According to ωB97M-V/SMD//B3LYP-D4, the intermediate in the aqueous oxidation of the Si-Si bond of SiH2-Si on an edge of a ten-atom cage cut from silicon and capped with H, as on a (100) face (a cluster model of silicon) by ClO⁻ (3 further explicit waters, etchant at 1 mol/L, multistep oxidation; at this point: adduct) has a Si–Si(leaving group) Wiberg bond index of 0.92, a partial charge on the central Si from IAO population analysis of 0.48 e, a partial charge on the leaving silicon from intrinsic atomic orbital analysis of -0.01 e and a WBI(Si–O, new bond) of 0.31.